Simulation summary

Fe2Ni8Al (C2/m) | r²SCAN with spin–orbit coupling | net spin magnetization 0.99 T
BaVOF4 (Fdd2) | r²SCAN with spin–orbit coupling | net spin magnetization 0.12 T
K3GdSb2O6 (P-3m1) | r²SCAN with spin–orbit coupling | net spin magnetization 0.36 T
tetragonal VMn4Ga3 (P4/mmm) | r²SCAN with spin–orbit coupling | net spin magnetization 1.18 T
Mn6AlGe (P4/mmm) | r²SCAN with spin–orbit coupling | net spin magnetization 0.57 T
cubic Mn2Pd6B (Fm-3m) | r²SCAN with spin–orbit coupling | net spin magnetization 0.85 T
tetragonal V3Mn2Al (P4mm) | r²SCAN with spin–orbit coupling | net spin magnetization 0.38 T
trigonal CsGdW2O8 (P-3m1) | r²SCAN with spin–orbit coupling | net spin magnetization 0.31 T